Formula & Space group & Theory & Energy relative to the Pmmm order [meV/atom] \\
\hline
Sn$_{2}$CdPbTeSe$_{3}$ & Fmmm & GGA-PBEsol & 3.607 \\